Calculated properties

Ho2CTe in P63/mmc, #194, (0001) facet by r2SCAN+rVV10 → surface energy 1.26 J/m²
Cd2OS in I-42d, #122 by HSE06, with r2SCAN's spin-orbit correction → calculated absorber band gap in the cell 1.32 eV